Computed values

Compound; Space group; Case; Theory; Remark; Result
amorphous Ga-Zn mixed oxide with a molar Ga-to-Zn ratio of 1:2; -; "Zn atom (bonded to 3 O; to 4 O without the defect; 3.75 Å from the defect) at an O vacancy holding two H (charge 0; as two H on metals; the missing O was bonded to 1 Ga and 3 Zn; nearest metals Zn at 2.0 Å, Ga at 2.2 Å, Zn at 2.3 Å, Zn at 2.3 Å and Ga at 3.3 Å)"; r2SCAN; "not checked against measurements; a learned potential made the glass; with the core hole its sign may differ"; "initial-state zinc 1s core-electron binding energy minus its mean value in the film without defects 0.36 eV; initial-state chemical shift of the Zn 1s XPS binding energy from the same atom's defect-free value 0.34 eV"
a-InGaZnO₄ (cooling rate 3 K/ps); -; "O atom (bonded to 1 In, 1 Ga and 1 Zn; 3.15 Å from the defect) at an O vacancy (charge 0; the missing O was bonded to 1 In, 1 Ga and 1 Zn; nearest metals Ga at 1.6 Å, Zn at 1.6 Å, In at 1.9 Å, Ga at 3.5 Å and Ga at 3.6 Å)"; r2SCAN; "not checked against measurements; a learned potential made the glass; with the core hole its sign may differ"; "initial-state oxygen 1s core-electron binding energy minus its mean value in the film without defects -0.40 eV; initial-state chemical shift of the O 1s XPS binding energy from the same atom's defect-free value 0.08 eV"
amorphous phase of In-Ga-Zn-O with 2:3:1 cation stoichiometry; -; O atom (bonded to 1 In and 2 Ga at 1.86 to 2.24 Å), quenched structure 6, no defects; HSE06 on r2SCAN geometries; "such values missed their lab check; a learned potential made the glass; the sign means little, as η is near 1"; nuclear quadrupole coupling constant C_Q of ¹⁷O 6.55 MHz
amorphous In-Ga mixed oxide with a molar In-to-Ga ratio of 1:2; -; "In atom (bonded to 6 O; 2.95 Å from the defect) at interstitial H (charge +1; as a hydroxyl; nearest metals Ga at 2.3 Å, In at 2.4 Å, In at 2.6 Å, Ga at 2.7 Å and In at 2.9 Å)"; HSE06 on r2SCAN geometries; "such values missed their lab check, which had only other elements; a learned potential made the glass"; ¹¹⁵In quadrupolar coupling constant C_Q 226 MHz
As DB (neighbors: 2 Ga, 1 Al) near the Al₂O₃/GaAs(001) interface (As-terminated GaAs); -; 1.0 Å into the GaAs from interface 2, the lower As-terminated (001) face of GaAs against Al2O3, total charge 0, reaction: As-H → bare As + H on a nearby anion; HSE06 + transition-state theory with a kT/h prefactor; "one path at one site in one model; not checked against measurements"; "log10 of the ZPE-corrected forward rate constant in s⁻¹ at 125 °C -9.4; log10 of the ZPE-corrected forward rate constant in s⁻¹ at 400 °C 0.0; common logarithm of the zero-point-corrected back-reaction rate in s⁻¹ at 125 °C 7.9; common logarithm of the zero-point-corrected back-reaction rate in s⁻¹ at 400 °C 10.2"
m-HfO₂; -; hafnium-site palladium, charge -3, spin 1/2, about C1 symmetry, nucleus: O with 3 Hf at 2.05 to 2.17 Å and 1 Pd at 2.12 Å, 2.12 Å from the atom with the most spin; HSE06; -; spin-up minus spin-down p occupation in the atom's PAW sphere 0.024 electrons
monoclinic ZrO2; P21/c; Si on Zr's site, neutral, Si relaxed off the site, 1e20 defects/cm³, 300 K, relaxation-time approximation; PBEsol (partly with r2SCAN force constants) + T-matrix and Boltzmann transport; "the same calculation in r2SCAN missed its lab check; the host's anharmonic force constants fit less well than usual"; "frequency below which phonons carry 50% of the heat 2.6 THz; phonon mean free path at 50% cumulative thermal conductivity 21 nm"
zirconium-doped TiO₂ in the anatase (I41/amd) structure (Zr on 1.56% of Ti sites, 4.6×10²⁰ Zr atoms per cm³); -; neutral dopants on a regular lattice, r2SCAN cell of the dopant-free crystal, SOC off; LAK on r2SCAN geometries; not checked against measurements; "doped-to-undoped conduction band velocity ratio at the filling level for one electron per dopant, corrected for supercell band folding 1; unfolded CB spectral weight at EF assuming 1 e⁻ per dopant 99 %; Zr contribution to the conduction band at the energy reached by filling it with one electron per dopant 0.2 %; site-projected conduction-band weight (replaced atom, before doping, at the level reached with one electron per dopant) 1.5 %"
reaction 5 HfBr4(g) + 8 SiHCl3(g) + 10 H2(g) → Hf5Si4(s) + 4 SiCl4(g) + 20 HBr(g) + 8 HCl(g); -; -; rev-vdW-DF2; this method missed its lab check, putting depositions too far uphill; "reaction energy (electronic) 26.30 eV; reaction free energy at 200 °C with each gas at 1 bar 20.54 eV; reaction free energy at 300 °C with each gas at 1 bar 19.41 eV; reaction free energy at 400 °C with each gas at 1 bar 18.30 eV"
cubic AlSb; F4̄3m; Ga_Al at the Sb core of the 90° Shockley partial dislocation, Burgers vector 1/6⟨112⟩, line along ⟨110⟩, glide plane (111), core structure: glide set, with the double-period reconstruction, one defect per 17.5 Å of line; r2SCAN; not checked against measurements; (0/-2) transition level above the bulk valence band maximum for the defect at the dislocation core 0.63 eV
hexagonal TaN; P6̄m2; Geᵢ migration; PBEsol on r2SCAN geometries; not checked against measurements; "migration barrier within the (001) plane 3.30 eV; Em (3D), upper bound 5.50 eV; solution energy at the highest saddle point, relative to bulk Ge 13.21 eV; E_int − E_min, with E_int for the true interstitial and E_min for the lowest-energy form, on a host site 2.64 eV; interstitial migration energy Em along a path that never takes a substitutional site 1.64 eV"
hexagonal BN; -; vacancy on the boron sublattice next to nitrogen-site oxygen, at the measured lattice, charge -1, spin 1/2, about C2v symmetry, nucleus: B with 3 N at 1.43 to 1.45 Å, 3.77 Å from the atom with the most spin, mean of 2 alike; HSE06; -; "¹¹B quadrupolar coupling constant CQ 3.70 MHz; asymmetry parameter of the electric-field-gradient (EFG) tensor 0.10; Voronoi spin population of the atom 0.002 electrons; spin-up minus spin-down p occupation in the atom's PAW sphere 0.001 electrons"
cubic PtAl₂; Fm3̄m; vacancy-assisted tungsten migration, substitutional on the Al site, paired with an Al vacancy, chemical potentials limited by the elemental phases or spontaneous vacancy formation, competing compounds neglected; RPBE on r2SCAN geometries; "the same calculation in r2SCAN missed its lab check; diffusion in real samples may be far faster"; "Ea for diffusion, equilibrium cv, Pt-rich 2.33 eV; Ea for diffusion, equilibrium cv, Al-rich 3.65 eV"
Ru(0001) surface with a 1/4 ML p(2×2) oxygen adlayer in hcp hollow sites; -; "surface Ru atom (bonded to 9 Ru, and to Cl of the adsorbate; 1.2 Å below the adsorbate-free surface's top heavy atom; one of 3 alike) beside the adsorbed product of the step Si2Cl6 → SiCl3* + SiCl3* (SiCl3 = trichlorosilyl), coverage 0.99 × 10¹⁴ cm⁻²"; r2SCAN ΔSCF on r2SCAN+rVV10 geometries; "its lab check passed, but had no case like this; the product may have lower forms"; "Ru 3d5/2 core-level binding energy (CLBE, Fermi-level reference, aligned to one measured peak) 279.64 eV; Ru 3d5/2 relative binding energy (substrate line set to zero) -0.35 eV; ΔBE_initial(Ru 3d5/2) vs. substrate peak -0.30 eV; final-state term of ΔEB(Ru 3d5/2) relative to the substrate peak -0.05 eV"
Cl at the coincidence interface of Ir(111) with N-terminated WC-type TaN(0001); -; one solute atom per 1.02 nm², matched at 16:13 surface cells, rotated by 13.9°, TaN strained by 2.7% and 2.7%; r2SCAN; "this method missed its lab check; an idealized interface, with no sites tried inside the TaN; the fracture surfaces are metastable; the host has moments that may be an artifact"; "Δ(2γ_int) per solute atom in the Rice-Wang model, solute on the Ir fracture surface (negative = embrittling) -2.69 eV; change in ideal work of separation per area, solute remaining on the Ir surface -0.42 J m-2"
tetragonal InAlP₂; P4̄m2; argon interstitial; DD-RSH-CAM; "the carriers may be the host's own; a lower state may be missing; this method missed its lab check"; "maximum stable charge state 2 e; q_min (lowest stable charge state) 0.00 e"
amorphous Ga-Zn oxide (Ga:Zn = 1:5); -; "O atom (bonded to 4 Zn; 3.01 Å from the defect) at interstitial H (charge -1; as H on metal; nearest metals Zn at 1.6 Å, Zn at 1.7 Å, Zn at 2.5 Å, Zn at 3.0 Å and Ga at 3.0 Å)"; LAK on r2SCAN geometries; "such values missed their lab check; a learned potential made the glass; usually not the lowest form at this charge; includes a lasting rearrangement of the glass"; nuclear quadrupole coupling constant C_Q of ¹⁷O 2.26 MHz
amorphous In-Ga-Zn oxide (In:Ga:Zn = 2:1:2); -; "O atom (bonded to 1 Ga and 2 Zn; 2.95 Å from the defect) at two interstitial H from a split H2 (charge 0; as one H on metal and a hydroxyl; the metals nearest to either H are In at 1.9 Å, Zn at 2.4 Å, Zn at 2.4 Å, Zn at 2.5 Å and Zn at 2.5 Å)"; r2SCAN; "such values missed their lab check; a learned potential made the glass"; "nuclear quadrupole coupling constant C_Q of ¹⁷O -3.07 MHz; EFG tensor asymmetry 0.89"
the gas-phase dissociative ionization e⁻ + Mg(OH)(acac) → Mg(acac)⁺ + OH + 2 e⁻; -; acac: acetylacetonato; r2SCAN-D4//ωB97X-D3(BJ); not checked against measurements; thermochemical reaction threshold ΔE(0 K) 10.73 eV
a free-standing (10-10) film of 12 cation layers cut from α (corundum, R-3c) Al2O3; -; indexed on a 4.8 × 4.8 × 13.0 Å cell, with 2 × (O replaced by 2 Cl) on each face per 62 Å² cell; r2SCAN+rVV10; not checked against measurements; "mean bond length in cation plane 1 from each surface, averaged over both sides 1.904 Å; mean bond length in cation plane 2 from each surface, averaged over both sides 1.884 Å; mean bond length in cation plane 3 from each surface, averaged over both sides 1.893 Å; mean bond length in cation plane 4 from each surface, averaged over both sides 1.898 Å; mean bond length in cation plane 5 from each surface, averaged over both sides 1.900 Å; mean bond length in cation plane 6 from each surface, averaged over both sides 1.898 Å"
Zn in place of one Ru atom 4.2 Å below the Al/Ru-terminated RuAl(110) surface; -; -; BEEF-vdW on rescaled rev-vdW-DF2 geometries; the same calculation in rev-vdW-DF2 missed its lab check on pure metals; Zn-for-Ru substitution energy vs. solid zinc and ruthenium 0.61 eV
gaseous SnH2(NMe3); -; name: dihydrido(trimethylamine)tin; G0W0@ωB97X-D3(BJ)//ωB97X-D3(BJ); not checked against measurements; "EB of occupied level 8 (numbered from the HOMO, degenerate levels grouped) 15.0 eV; EB of occupied level 9 (numbered from the HOMO, degenerate levels grouped) 16.9 eV; EB of occupied level 10 (numbered from the HOMO, degenerate levels grouped) 17.5 eV; EB of occupied level 11 (numbered from the HOMO, degenerate levels grouped) 20.7 eV; EB of occupied level 12 (numbered from the HOMO, degenerate levels grouped) 23.8 eV; EB of occupied level 13 (numbered from the HOMO, degenerate levels grouped) 29.7 eV"
layered hexagonal (held flat) AlN with Mg on 8.33% of the cation sites and Si on 8.33% of the cation sites; -; clamped to the wurtzite phase's (0001) plane at +1% biaxial strain, one quasi-random Al40Mg4Si4N48 cell; HSE06 on r2SCAN+rVV10 geometries; not checked against measurements; energy referenced to the wurtzite film 344.2 meV per formula unit
the reaction Al(N(CH3)2)3* → Al(N(CH3)2)2* + N(CH3)2* on Al/Sc-terminated Al3Sc(111) precovered with 6.9 Cl per nm²; -; 2.03 nm² cell; rev-vdW-DF2; "this method missed its lab check on clean surfaces' barriers; the layer rearranges into a higher form than its reference, and a lower one may exist"; intrinsic activation energy of the surface step, from the adsorbed reactant 0.53 eV